r2SCAN predicts that an O atom (bonded to 1 In and 2 Ga; 3.86 Å from the defect) at an O vacancy with one H 4.3 Å away (charge -1; as H on metal; the missing O was bonded to 1 In and 2 Ga; the metals nearest to the vacant site are Ga at 1.6 Å, Ga at 1.7 Å, In at 1.8 Å, Ga at 2.7 Å and Ga at 4.2 Å) in amorphous indium-gallium oxide (1:1 In:Ga) (remark: such values missed their lab check; a learned potential made the glass; metals trap two of the electrons, and in HSE06 such forms are almost never as stable as charge +1) has an oxygen-17 quadrupolar coupling C_Q of 3.87 MHz and a quadrupole asymmetry parameter η of 0.50.
r2SCAN predicts that an O atom (bonded to 1 In and 2 Ga; 2.81 Å from the defect) at an O vacancy holding two H (charge 0; as two H on metals; the missing O was bonded to 1 In and 2 Ga; nearest metals Ga at 1.8 Å, In at 2.2 Å, Ga at 2.4 Å, Ga at 3.4 Å and Ga at 3.8 Å) in amorphous In-Ga-Zn oxide (In:Ga:Zn = 2:3:1) (remark: such values missed their lab check; a learned potential made the glass) has an oxygen-17 quadrupolar coupling C_Q of 5.20 MHz and a quadrupole asymmetry parameter η of 0.50.
LAK on r2SCAN geometries predicts that an O atom (neighbours Ga at 1.88 Å (which has 4 O), Zn at 1.95 Å (3 O), In at 2.16 Å (5 O); 2.08 Å from the defect) at an O vacancy holding one H (charge -1; as H on metal; the missing O was bonded to 1 In, 1 Ga and 1 Zn; nearest metals Ga at 1.7 Å, In at 2.0 Å, Zn at 2.2 Å, Ga at 3.2 Å and Ga at 3.7 Å) in amorphous 1:4:1 indium-gallium-zinc oxide (remark: such values missed their lab check; a learned potential made the glass; metals trap two of the electrons, and in HSE06 such forms are almost never as stable as charge +1) has an oxygen-17 quadrupolar coupling C_Q of 4.49 MHz and a quadrupole asymmetry parameter η of 0.31.
r2SCAN predicts that an O atom (bonded to 1 Ga and 3 Zn; 3.11 Å from the defect) at interstitial H (charge -1; as H on metal; nearest metals Zn at 1.7 Å, Zn at 1.9 Å, Zn at 2.0 Å, Zn at 3.1 Å and Zn at 3.4 Å) in amorphous 1:3:6 indium-gallium-zinc oxide (remark: such values missed their lab check; a learned potential made the glass; usually not the lowest form at this charge; includes a lasting rearrangement of the glass) has an oxygen-17 quadrupolar coupling C_Q of -4.16 MHz and a quadrupole asymmetry parameter η of 0.78.
r2SCAN gives an O atom (bonded to 1 In, 1 Ga and 2 Zn; 3.02 Å from the defect) at an O vacancy with two H 3.6 and 3.9 Å away (charge +2; as one H on metal and a hydroxyl; the missing O was bonded to 1 In and 3 Zn; the metals nearest to the vacant site are Zn at 1.7 Å, Zn at 2.2 Å, Zn at 2.2 Å, In at 2.5 Å and Zn at 3.0 Å) in amorphous 2:1:3 indium-gallium-zinc oxide (remark: such values missed their lab check; a learned potential made the glass) an oxygen-17 quadrupolar coupling C_Q of 4.04 MHz and a quadrupole asymmetry parameter η of 0.88.
HSE06 on r2SCAN geometries predicts that an O atom (neighbours Ga at 1.78 Å (which has 4 O), Ga at 1.83 Å (4 O), Zn at 2.05 Å (4 O); 2.4 Å from the defect) at interstitial H (charge -1; as H on metal; nearest metals Zn at 1.7 Å, Zn at 1.7 Å, Ga at 2.6 Å, Ga at 3.0 Å and Zn at 3.6 Å) in amorphous 1:3:2 indium-gallium-zinc oxide (remark: such values missed their lab check; a learned potential made the glass; usually not the lowest form at this charge) has an oxygen-17 quadrupolar coupling C_Q of 4.96 MHz and a quadrupole asymmetry parameter η of 0.84.
r2SCAN with semicore states gives an O atom (bonded to 1 In, 1 Ga and 2 Zn at 1.88 to 2.20 Å) in amorphous phase of InGaZnO4 (3 K/ps quench) (sample 6, generated by quenching, no defect introduced) (remark: such values missed their lab check; a learned potential made the glass) an oxygen-17 quadrupolar coupling C_Q of 1.58 MHz.
LAK on r2SCAN geometries gives an O atom (bonded to 2 In and 2 Zn at 2.06 to 2.22 Å) in amorphous indium-zinc oxide (1:5 In:Zn) (sample 5, generated by quenching, no defect introduced) (remark: such values missed their lab check; a learned potential made the glass) an oxygen-17 quadrupolar coupling C_Q of 3.59 MHz.
HSE06 on r2SCAN geometries predicts that an O atom (bonded to 3 Ga; to 4 Ga without the defect; 3.60 Å from the defect) at an O vacancy (charge 0; the missing O was bonded to 4 Ga; nearest metals Ga at 2.0 Å, Ga at 2.1 Å, Ga at 2.3 Å, Ga at 2.3 Å and Ga at 3.1 Å) in a-Ga2O3 (remark: such values missed their lab check; a learned potential made the glass) has an oxygen-17 quadrupolar coupling C_Q of 5.13 MHz.
LAK on r2SCAN geometries predicts that an O atom (bonded to 2 In and 1 Ga; 3.66 Å from the defect) at interstitial H (charge +1; as a hydroxyl; nearest metals Ga at 2.4 Å, Ga at 2.4 Å, Ga at 3.0 Å, Ga at 3.1 Å and In at 3.4 Å) in amorphous indium-gallium oxide (1:2 In:Ga) (remark: such values missed their lab check; a learned potential made the glass) has an oxygen-17 quadrupolar coupling C_Q of 3.87 MHz.
LAK on r2SCAN geometries gives an O atom (bonded to 3 In and 1 Ga; 3.93 Å from the defect) at an O vacancy holding one H (charge +1; as H on metal; the missing O was bonded to 3 In and 1 Ga; nearest metals In at 2.0 Å, In at 2.1 Å, Ga at 2.1 Å, In at 2.7 Å and Ga at 3.7 Å) in amorphous indium-gallium oxide (3:1 In:Ga) (remark: such values missed their lab check; a learned potential made the glass) an oxygen-17 quadrupolar coupling C_Q of -2.17 MHz.
r2SCAN predicts that an O atom (bonded to 2 Ga and 1 Zn; 3.41 Å from the defect) at interstitial H (charge +1; as a hydroxyl; nearest metals Ga at 2.4 Å, Zn at 2.6 Å, Zn at 2.9 Å, Ga at 3.2 Å and Zn at 3.2 Å) in amorphous gallium-zinc oxide (1:1 Ga:Zn) (remark: such values missed their lab check; a learned potential made the glass; includes a lasting rearrangement of the glass) has an oxygen-17 quadrupolar coupling C_Q of 5.48 MHz and a quadrupole asymmetry parameter η of 0.53.
HSE06 on r2SCAN geometries predicts that an O atom (bonded to 1 In and 2 Ga; 3.50 Å from the defect) at interstitial H (charge +1; as a hydroxyl; nearest metals Ga at 2.4 Å, In at 2.6 Å, Ga at 2.7 Å, In at 2.7 Å and Ga at 2.8 Å) in amorphous indium-gallium oxide (2:1 In:Ga) (remark: such values missed their lab check; a learned potential made the glass) has an oxygen-17 quadrupolar coupling C_Q of 4.01 MHz.
r2SCAN gives an O atom (bonded to 3 In and 1 Zn; 2.90 Å from the defect) at an O vacancy holding one H (charge -1; as H on metal; the missing O was bonded to 2 In and 1 Ga; nearest metals Ga at 1.9 Å, In at 2.3 Å, In at 2.3 Å, In at 3.3 Å and In at 3.5 Å) in amorphous In-Ga-Zn oxide (In:Ga:Zn = 3:2:1) (remark: such values missed their lab check; a learned potential made the glass; it may ionize in a larger cell; metals trap two of the electrons, and in HSE06 such forms are almost never as stable as charge +1) an oxygen-17 quadrupolar coupling C_Q of -3.42 MHz and a quadrupole asymmetry parameter η of 0.85.
HSE06 on r2SCAN geometries predicts that an O atom (bonded to 1 In and 3 Zn; 2.88 Å from the defect) at an O vacancy (charge +2; the missing O was bonded to 1 In and 3 Zn; nearest metals Zn at 2.3 Å, In at 2.3 Å, Zn at 2.6 Å, Zn at 2.7 Å and Zn at 2.7 Å) in amorphous In-Zn oxide (In:Zn = 1:3) (remark: such values missed their lab check; a learned potential made the glass) has an oxygen-17 quadrupolar coupling C_Q of 1.89 MHz.
r2SCAN predicts that an O atom (bonded to 3 Ga; 3.17 Å from the defect) at an O vacancy with one H 3.2 Å away (charge -1; as H on metal; the missing O was bonded to 3 Ga; the metals nearest to the vacant site are Ga at 1.6 Å, In at 1.8 Å, Ga at 2.1 Å, Ga at 3.1 Å and Ga at 3.4 Å) in amorphous indium-gallium oxide (1:5 In:Ga) (remark: such values missed their lab check; a learned potential made the glass; metals trap two of the electrons, and in HSE06 such forms are almost never as stable as charge +1) has an oxygen-17 quadrupolar coupling C_Q of 6.15 MHz and a quadrupole asymmetry parameter η of 0.04.
LAK on r2SCAN geometries predicts that an O atom (bonded to 3 In; 3.65 Å from the defect) at interstitial H (charge -1; as a hydroxyl; nearest metals Zn at 2.6 Å, Ga at 2.7 Å, In at 2.7 Å, In at 2.7 Å and Zn at 3.1 Å) in amorphous In-Ga-Zn oxide (In:Ga:Zn = 2:1:1) (remark: such values missed their lab check; a learned potential made the glass; it may ionize in a larger cell; metals trap two of the electrons, and in HSE06 such forms are almost never as stable as charge +1) has an oxygen-17 quadrupolar coupling C_Q of 3.63 MHz.
LAK on r2SCAN geometries predicts that an O atom (bonded to 3 Ga at 1.84 to 1.93 Å) (the lower in coupling of 2 such) in amorphous gallium-zinc oxide (5:1 Ga:Zn) (sample 3, generated by quenching, no defect introduced) (remark: such values missed their lab check; a learned potential made the glass) has an oxygen-17 quadrupolar coupling C_Q of 5.58 MHz.
HSE06 on r2SCAN geometries gives an O atom (of a hydroxyl; neighbours Zn at 2.07 Å (which has 4 O), In at 2.14 Å (5 O); H at 0.994 Å; 0.99 Å from the defect) at interstitial H (charge -1; as a hydroxyl; nearest metals Zn at 2.5 Å, In at 2.6 Å, In at 2.9 Å, In at 2.9 Å and In at 3.0 Å) in amorphous indium-zinc oxide (5:1 In:Zn) (remark: such values missed their lab check; a learned potential made the glass; it may ionize in a larger cell; metals trap two of the electrons, and in HSE06 such forms are almost never as stable as charge +1) an oxygen-17 quadrupolar coupling C_Q of 6.20 MHz and a quadrupole asymmetry parameter η of 0.69.
r2SCAN with semicore states predicts that an O atom (bonded to 2 Ga and 2 Zn at 1.91 to 2.08 Å) in amorphous gallium-zinc oxide (2:1 Ga:Zn) (sample 5, generated by quenching, no defect introduced) (remark: such values missed their lab check; a learned potential made the glass; the sign means little, as η is near 1) has an oxygen-17 quadrupolar coupling C_Q of 1.94 MHz.
r2SCAN gives an O atom (bonded to 2 In and 2 Zn; 2.72 Å from the defect) at an O vacancy (charge +2; the missing O was bonded to 3 In; nearest metals In at 2.4 Å, In at 2.5 Å, Zn at 2.8 Å, In at 3.2 Å and In at 3.4 Å) in amorphous In-Zn oxide (In:Zn = 2:1) (remark: such values missed their lab check; a learned potential made the glass) an oxygen-17 quadrupolar coupling C_Q of 3.85 MHz and a quadrupole asymmetry parameter η of 0.28.
LAK on r2SCAN geometries predicts that an O atom (neighbours Ga at 1.89 Å (which has 5 O), Zn at 1.96 Å (3 O), Zn at 1.97 Å (4 O), Zn at 2.02 Å (4 O); 2.76 Å from the defect) at an O vacancy holding one H (charge +1; as H on metal; the missing O was bonded to 1 Ga and 2 Zn; nearest metals Ga at 1.7 Å, Zn at 1.9 Å, Zn at 3.3 Å, Zn at 3.3 Å and Ga at 3.3 Å) in amorphous Ga-Zn oxide (Ga:Zn = 1:2) (remark: such values missed their lab check; a learned potential made the glass) has an oxygen-17 quadrupolar coupling C_Q of 2.86 MHz and a quadrupole asymmetry parameter η of 0.84.
LAK on r2SCAN geometries gives an O atom (bonded to 4 In; 2.64 Å from the defect) at an O vacancy with one H 2.6 Å away (charge -1; as H on metal; the missing O was bonded to 4 In; the metals nearest to the vacant site are In at 1.8 Å, In at 2.1 Å, In at 2.3 Å, In at 3.0 Å and In at 3.9 Å) in a-In2O3 (remark: such values missed their lab check; a learned potential made the glass; it may ionize in a larger cell; metals trap two of the electrons, and in HSE06 such forms are almost never as stable as charge +1) an oxygen-17 quadrupolar coupling C_Q of 1.83 MHz.
LAK on r2SCAN geometries predicts that an O atom (bonded to 2 In and 1 Zn; 2.79 Å from the defect) at an O vacancy (charge +2; the missing O was bonded to 3 In and 1 Zn; nearest metals In at 2.5 Å, In at 2.6 Å, Zn at 2.7 Å, In at 2.9 Å and In at 3.4 Å) in amorphous 3:1:1 indium-gallium-zinc oxide (remark: such values missed their lab check; a learned potential made the glass) has an oxygen-17 quadrupolar coupling C_Q of 2.62 MHz.